Calculated properties

r2SCAN predicts that Be2Sn2P3Sb (space group C2) has a CBM effective mass of 0.34 m_e.
MS1 gives Na2SnBr4 (space group Cmmm, #65) a CBM effective mass of 0.61 m_e.